With r²SCAN, we obtain for an ordered alloy with silicon at a site fraction x = 1/8 on the indium sublattice of indium phosphide (InP) (space group F-43m) (neutral In7SiP8 supercell, space group F-43m, uniaxial tension along [111], all other stress components relaxed) a separation of the silicon–phosphorus neighbours most extended by the load at 12.5% applied tensile strain of 2.624 angstrom, a separation of the silicon–phosphorus neighbours most extended by the load at 15% applied tensile strain of 2.741 angstrom, a separation of the silicon–phosphorus neighbours most extended by the load at 15.6% applied tensile strain of 2.895 angstrom, a separation of the silicon–phosphorus neighbours most extended by the load at 16.2% applied tensile strain of 3.018 angstrom, a separation of the silicon–phosphorus neighbours most extended by the load at 17.5% applied tensile strain of 3.111 angstrom and a separation of the silicon–phosphorus neighbours most extended by the load at 20% applied tensile strain of 3.091 angstrom.